Simulation summary

p(2×2) asymmetric-dimer reconstruction of clean Si(100), surface Si atom (bonded to 3 Si, and to Cl of the adsorbate; 0.3 Å below the adsorbate-free surface's top heavy atom; one of 2 alike) beside reacted ZrCl4 (split into Cl2Zr (on Si) and 2 × Cl (on Si)), surface coverage 0.85 nm⁻² by r²SCAN ΔSCF on r²SCAN+rVV10 geometries (remark: its lab check passed, but had no case like this; other products may be lower) => Si 2p3/2 XPS peak position on a binding-energy scale zeroed at the adsorbate-free surface's vacuum level and calibrated with one measured line 105.09 eV, Si 2p3/2 CLS relative to the substrate component 0.84 eV, initial-state term of ΔE<sub>B</sub>(Si 2p3/2) relative to the substrate line 0.66 eV, Si 2p3/2 final-state shift vs. the substrate line 0.18 eV
dehydrated amorphous SiO<sub>2</sub> surface exposing strained silicon atoms and bearing 1.4 free OH groups per square nanometer, surface Si atom (bonded to 4 O, and to O of the adsorbate; 1.5 Å below the adsorbate-free surface's top heavy atom) beside intact adsorbed acetylacetone (enol), surface coverage 0.69 nm⁻² by PBEsol ΔSCF on r²SCAN+rVV10 geometries (remark: its lab check passed, but had no case like this; one small patch, and a learned potential made the glass; the surface is metastable, as it has a lower form; at best metastable, as a reacted form is lower) => Si 2p3/2 XPS peak position on a binding-energy scale zeroed at the adsorbate-free surface's vacuum level and calibrated with one measured line 109.07 eV, Si 2p3/2 CLS relative to the substrate component 0.50 eV